First-principles data

CaNi3CuB (space group No. 191), Ag_Cu, 1 out of 6 by HISS => electronic density of states near the Fermi level (within about 0.4 eV) 0.221 states/eV per atom
TiSnTaS6 (space group No. 8) by v2-sregTM => electronic density of states near the Fermi level (within about 0.4 eV) 0.338 states/eV per atom
MgTi2Pd4Zn (space group R-3m), neutral Ti vacancy, 32-atom cell, from the pure elements by r2SCAN+SOC => formation energy 1.87 eV
TaMoSi2C4 (space group No. 156) by r2SCAN+SOC (remark: doubtful: it includes the strain energy of another functional's geometry) => ΔHf 0.02 eV per atom